{"formula": "C-type yttrium sesquioxide", "case": "complex of a Ca substitutional on Y and a Zr substitutional on Y (Ca_Y–Zr_Y), charge -1, spin 1/2, on the Y site with 6 O at a mean 2.28 Å and the Y site with 6 O at a mean 2.28 Å, about C1 symmetry, nucleus: Y with 6 O at 2.24 to 2.37 Å, 3.81 Å from the atom with the most spin", "xc": "PBEsol on HSE06 geometries", "net spin within the atom's Voronoi cell [electrons]": 0.107}
{"formula": "bare Rh(111)", "case": "band of the antisymmetric C-H stretch of CH3 bonded to In (4 modes per cell) at the reacting site after the step InMe3 → InMe2* + Me*, 1.0 nm² cell", "xc": "DFT (PBEsol)", "remark": "not checked against measurements; the product may have lower forms", "IR intensity per cell from the dynamic dipole normal to the surface [km/mol]": 2.8}
{"formula": "hydroxylated monoclinic HfO2(-111), with 2.3 terminal OH and 2.3 bridging OH per nm²", "case": "band of the Hf-O stretch of OH bonded to two Hf (mixed with the bend of OH bonded to two Hf; one mode per cell) at the reacting site after the step O-H* + O-Hf(OH)3* → (O)2Hf(OH)2* + H2O (earlier: HfCl4 binds at O-H and loses Cl as HCl, then H2O replaces the grafted group's Cl with OH, releasing HCl (three times)), 1.3 nm² cell", "xc": "DFT (PBEsol)", "remark": "the product may have lower forms", "bond length averaged over the stretching bonds [Å]": 2.033}
{"formula": "N on O's site near the interface of amorphous Al2O3 on amorphous InGa3Zn2O8", "case": "2.5 Å into the amorphous InGa3Zn2O8 from interface 1, at a site bonded to 2 Ga + 2 Zn", "xc": "DFT (r2SCAN)", "remark": "one site in one model; includes a wider rearrangement of the stack; the same calculation in HSE06 missed its lab check", "disproportionation energy U_eff for 2 D^q → D^(q+1) + D^(q−1), q = 0 [eV]": -0.10}